{"compound": "Ni2Al3", "space_group": "P-3m1", "system": "dissolved Sc, rich limits set by the pure elements or spontaneous vacancies, ignoring other compounds", "method": "PBEsol on r2SCAN geometries", "remark": "the same calculation in r2SCAN missed its lab check; this route is in doubt", "equilibrium activation energy of diffusion by Al vacancies, from its most stable site (Ni-rich) [eV]": 2.61, "equilibrium activation energy of diffusion by Al vacancies, from its most stable site (Al-rich) [eV]": 3.64}
{"compound": "NbAl3", "space_group": "I4/mmm", "system": "zinc impurity atoms dissolved, chemical-potential range limited by precipitation of the pure elements or by vacancies forming spontaneously, without other compounds as competing phases", "method": "RPBE on r2SCAN geometries", "remark": "the same calculation in r2SCAN missed its lab check", "equilibrium activation energy of diffusion by Al vacancies, from its most stable site (Nb-rich) [eV]": 2.60, "equilibrium activation energy of diffusion by Al vacancies, from its most stable site (Al-rich) [eV]": 3.16}
{"compound": "AuAl2", "space_group": "Fm-3m", "system": "ruthenium impurity atoms dissolved, chemical-potential range limited by precipitation of the pure elements or by vacancies forming spontaneously, without other compounds as competing phases", "method": "optB86b-vdW on r2SCAN geometries", "remark": "the same calculation in r2SCAN missed its lab check; this route is in doubt", "equilibrium activation energy of diffusion by Al vacancies, from its most stable site (Au-rich) [eV]": 3.11, "equilibrium activation energy of diffusion by Al vacancies, from its most stable site (Al-rich) [eV]": 5.75}
{"compound": "PtAl2", "space_group": "Fm-3m", "system": "scandium impurity atoms dissolved, chemical-potential range limited by precipitation of the pure elements or by vacancies forming spontaneously, without other compounds as competing phases", "method": "optB86b-vdW on r2SCAN geometries", "remark": "the same calculation in r2SCAN missed its lab check", "equilibrium activation energy of diffusion by Al vacancies, from its most stable site (Pt-rich) [eV]": 1.76, "equilibrium activation energy of diffusion by Al vacancies, from its most stable site (Al-rich) [eV]": 3.09}
{"compound": "CuAl2", "space_group": "I4/mcm", "system": "rhenium impurity atoms dissolved, chemical-potential range limited by precipitation of the pure elements or by vacancies forming spontaneously, without other compounds as competing phases", "method": "r²SCAN", "remark": "this method missed its lab check", "equilibrium activation energy of diffusion by Al vacancies, from its most stable site (Cu-rich) [eV]": 2.42, "equilibrium activation energy of diffusion by Al vacancies, from its most stable site (Al-rich) [eV]": 3.38}
{"compound": "Ru2Al3", "space_group": "I4/mmm", "system": "dissolved Ir, rich limits set by the pure elements or spontaneous vacancies, ignoring other compounds", "method": "optB86b-vdW on r2SCAN geometries", "remark": "the same calculation in r2SCAN missed its lab check; this route is in doubt", "equilibrium activation energy of diffusion by Al vacancies, from its most stable site (Ru-rich) [eV]": 3.93, "equilibrium activation energy of diffusion by Al vacancies, from its most stable site (Al-rich) [eV]": 7.83}
{"compound": "NiAl", "space_group": "Pm-3m", "system": "osmium impurity atoms dissolved, chemical-potential range limited by precipitation of the pure elements or by vacancies forming spontaneously, without other compounds as competing phases", "method": "RPBE on r2SCAN geometries", "remark": "the same calculation in r2SCAN missed its lab check; this route is in doubt", "equilibrium activation energy of diffusion by Al vacancies, from its most stable site (Ni-rich) [eV]": 2.98, "equilibrium activation energy of diffusion by Al vacancies, from its most stable site (Al-rich) [eV]": 6.10}